DFT results

DFT-r2SCAN gives a neutral Nb-on-Ti antisite (site 2 of 2) in Zr2Ti2NbN5 [R3m] (40-atom cell) (remark: doubtful: the cells may differ in a second way, such as a distortion that only some of them made, so their differences needn't come from the stated change) a density of states within about 0.4 eV of the Fermi energy of 0.376 states/eV per atom.

HISS predicts that the (010) surface of Zr2CrN3 [Immm] (4.5 Å film) has a work function Φ of 2.26 eV.

rVV10 gives Zr3Ti2S10 [C2/m] a lowest zone-center optical phonon frequency (negative if imaginary) of -62.06 cm^-1.

PET-OMat-S (machine-learned potential) predicts that GaMnCuSeS$_{2}$ [No. 1] (remark: not the ground state) has an E$_{form}$ of -0.53 eV per atom.

DFT-r2SCAN predicts that the neutral tungsten vacancy (site 3 of 3) in Mo$_{2}$W$_{4}$VTa [No. 115] (32 atoms per supercell) has a mean outward displacement of first-shell atoms from the defect site of -0.028 Å and a largest host-atom relaxation distance of 0.111 Å.

PET-OMat-S+D3(BJ) (machine-learned potential) predicts that the neutral sulfur vacancy (site 4 of 4) in Hg$_{3}$BeS$_{4}$ [No. 8] (32-atom cell, chemical potentials of the pure elements) has an E$_{form}$ of 0.93 eV.

WC gives the La$_{4}$Ba$_{2}$Sb$_{3}$O$_{2}$ (1 0 1) surface [No. 139] (4.8-Å-thick slab) a work function Φ of 1.17 eV.

DFT-HSE06 predicts that a thin (110)-oriented layer of InPt$_{2}$Sc (~7 Å thick, outermost In replaced by Al) has a calculated band gap of 0.00 eV.